Computed values

Mg3HfFe8 (R3m) by r²SCAN => average Bader charge of Mg 1.56 e, average Bader charge of Hf 1.26 e, average Bader charge of Fe -0.74 e